Simulation summary

Crystal, Space group, Case, Method, Remark, ¹⁷⁷Hf isotropic hyperfine parameter a_iso [MHz], ¹⁷⁷Hf dipolar HFC A_dip (A∥ = A_iso + 2A_dip) [MHz]
HfO2, Pca21, "Al on Hf's site next to F on O's site, charge -1, spin 1/2, on the O site with 3 Hf at a mean 2.10 Å, about C1 symmetry, nucleus: Hf with 7 O at 2.06 to 2.27 Å, 3.46 Å from the atom with the most spin", DD-PBE0 on HSE06 geometries, "hardly checked against measurements for such a metal; this charge is never the stable one; the electron may be partly the host's own; the orbital term is left out, and may be large; the isotropic part lacks core polarization", -9.05, 1.87